Calculations on a C dangling bond (backed by three Si, a C adatom over a second-layer C) with added H near the interface of nitrided SiO2 on the polar faces of 4H-SiC (0.4 Å from interface 1 on the nitrided amorphous SiO2 side, Si face (0001) of 4H-SiC) with r2SCAN meta-GGA (remark: one site in one model; this method missed its lab check) yield a C-H bond length (charge state 0) of 1.090 Å, a harmonic C-H stretch wavenumber (charge state 0) of 3100 cm-1, an anharmonic C-H stretch wavenumber (charge state 0) of 2977 cm-1, a harmonic C-D stretch wavenumber (charge state 0) of 2276 cm-1 and an anharmonic C-D stretch wavenumber (charge state 0) of 2209 cm-1.